r2SCAN meta-GGA predicts that a (31-2)-oriented surface of SrLa8Zr7N16 in P-1, No. 2 has a work function φ of 1.54 eV.
r2SCAN meta-GGA gives NiPd3 in P4/mmm, No. 123 a K0 of 187 GPa.
HSE06 hybrid DFT predicts that NaAgCl2 in R-3m, No. 166 has a calculated electronic band gap of 4.11 eV.
r2SCAN meta-GGA gives a (0001)-oriented surface of CoGaSn in R-3m, No. 166 (without spin polarization) an E_surf of 0.84 J/m2.
r2SCAN meta-GGA predicts that Mn7Co16OsSi8 in Fm-3m, No. 225 has an enthalpy of formation of -0.43 eV per atom.
r2SCAN meta-GGA predicts that La4CuAl3O12 in R-3, No. 148 has a net spin moment of 0.00 μB/atom.
r2SCAN meta-GGA predicts that disodium sulfite in P-3, No. 147 has a self-trapping energy EST of a hole of 1.33 eV and an ε_STH − ε_VBM of 3.09 eV.
r2SCAN+rVV10 gives V18Te17 in P-6m2, No. 187 a highest magnetic moment on any atom of 2.52 Bohr magnetons, a Js of 0.00 T and a magnetic energy difference ΔE = E_other − EFM (lowest-energy other order) of -174 meV per magnetic atom.